Computed values

r2SCAN+U+rVV10 gives Cu2SiO3 (Pmmn) a lowest optical phonon frequency of 66 cm-1, a top of the phonon spectrum at Γ with the LO–TO correction applied of 1110 cm-1, a total width of the hyperbolic bands of 420 cm-1 and a lowest polar transverse optical phonon frequency ωTO of 120 cm-1.
r2SCAN predicts that La5Mg3N7 (P63/mmc) has a volume of 16.7 A^3/atom.
r2SCAN gives NaPb2LaSnSe5 (P1) a ΔEf of -1.16 eV per atom.
r2SCAN+rVV10 gives Ca2Ge3F15 (P1) a density ρ of 3.66 g cm⁻³, an energy above the convex hull of competing phases of 7 meV/atom and a cohesion energy of 4.66 eV per atom.